[r2SCAN+U] CdF6Fr2Ni [Fm-3m]: ΔHf = -2.61 eV per atom
[DFT (PBE)] PbAs2S4 [P1]: ΔHf = -0.22 eV per atom
[r2SCAN meta-GGA] grumiplucite (Bi2HgS4): ΔHf = -0.39 eV per atom
[r2SCAN+rVV10] CuFFeH2O3 [Cc]: ΔHf = -1.41 eV per atom
[r2SCAN meta-GGA] BCFeV [Cmcm]: ΔHf = -0.41 eV per atom
[PBE0] KCO2F (potassium monofluorocarbonate) [Cm]: ΔHf = -1.90 eV per atom
[DFT (PBE)] B6CuS3 [C2/m]: ΔHf = -0.16 eV per atom
[r2SCAN meta-GGA] Br2Mn2O [Fddd]: ΔHf = -1.41 eV per atom
[r2SCAN meta-GGA] NNa3O3 [Amm2]: ΔHf = -1.08 eV per atom
[r2SCAN meta-GGA] BCO6V2 [P2/c]: ΔHf = -2.07 eV per atom
[r2SCAN meta-GGA] AgFePt2 [P4/mmm]: ΔHf = -0.11 eV per atom
[r2SCAN meta-GGA] SmOCl [P4/nmm]: ΔHf = -3.42 eV per atom; vs experiment: formation enthalpy = -992 kJ/mol, or -3.43 eV/atom (298 K)